Computed values

Pt$_{7}$Ni$_{2}$ (P-31m)
functional: DFT-r2SCAN
energy of formation: -0.1 eV/atom

LaAlTe$_{2}$ (Pm)
functional: DFT-r2SCAN
energy of formation: -1.2 eV/atom

Ga3AlP3N (Pmm2)
functional: DFT-PBEsol
energy of formation: -0.4 eV/atom

Ba$_{3}$Mg$_{3}$Pd$_{3}$Zn$_{2}$Cd (Cm)
functional: MACE-MPA-0 (machine-learned potential)
energy of formation: -0.4 eV/atom

Rh$_{4}$NiPtAl$_{6}$ (I4/mmm)
functional: PET-OMat-S (machine-learned potential)
energy of formation: -1.0 eV/atom

Mo$_{2}$IrNi (P4/mmm)
functional: BLYP
energy of formation: -0.2 eV/atom

MgSiO$_{3}$ (Ibam)
functional: DFT (LDA)
remark: doubtful: it includes the strain energy of another functional's geometry
energy of formation: -3.1 eV/atom
lab value: MgSiO3 (enstatite, Pbca): formation enthalpy = -1545.6 kJ/mol (298 K, assessed for consistency with phase equilibria)

KLaHf$_{2}$O$_{6}$ (C2/m)
functional: DFT-r2SCAN
remark: doubtful: two programs disagree under PBEsol
energy of formation: -3.4 eV/atom

BaCaF4 (Cmc21)
functional: DFT-r2SCAN
energy of formation: -4.1 eV/atom

Zr$_{3}$Pd$_{4}$Sb$_{4}$ (I-42m)
functional: DFT-r2SCAN
energy of formation: -0.8 eV/atom

LaYAgZn (F-43m)
functional: PET-MAD-S 1.6 (machine-learned potential)
energy of formation: -0.3 eV/atom

AlPtCu$_{4}$ (F-43m)
functional: DFT-HSE06
remark: doubtful: it includes the strain energy of another functional's geometry
energy of formation: -0.2 eV/atom